[GGA-PBEsol] lone copper adatom at an A step on Cu(111) whose edge has zinc in every second site (remark: the same calculation in r2SCAN+rVV10 missed its lab check on metal adatoms; the added element's arrangement is assumed): atomic adsorption energy at the ascending step edge, relative to the free atom (negative if bound) = -3.766 eV